Sr₃Cu₂O₅ (#71) | r2SCAN meta-GGA | density of states within about 0.2 eV of the Fermi level 0.222 states/eV per atom
ZrTi₄Mn (#12) | SevenNet-l3i5 (machine-learned potential) (remark: doubtful: it relaxed to a cell whose proportions differ from the given one's by over 8%) | shear modulus (Hill average) 26.11 GPa | Young's modulus (Hill average) 72.97 GPa | Poisson's ratio (Hill average) 0.398
chalcopyrite AgGaS2 (I-42d), C substituting for Ga, 1 in 8 | MACE-MPA-0 (machine-learned potential) | substitution energy 4.77 eV
La₆AgIn₅, (010)-cut slab, t_film ≈ 8 Å, surface ∥ parent {110}_cubic | DFT (PBEsol) | density of states within about 0.2 eV of the Fermi level 1.249 states/eV per atom
(1 0 0) Ag₄Al₃ surface (#71), 7.6 Å slab | HSE06 hybrid DFT | computed band gap 0.00 eV
IrAlO4 (P21/c) | mBEEF | formation energy -1.83 eV per atom
thallium oxychloride (TlOCl), S dopant on a Cl site in a sheet, 1-in-8 replacement | TASK | net spin moment of the cell 1 μB | largest spin moment on one atom 0.629 μB
BTO (BaTiO₃) (#20), Bi dopant on a Ba site (site 1 of 2), 1-in-6 replacement | r2SCAN meta-GGA | computed widest gap near the Fermi level 2.607 eV | computed gap between filled and empty levels 0.000 eV [lab value: undoped BaTiO3 (tetragonal, P4mm): band gap = 3.2 eV (approximate)]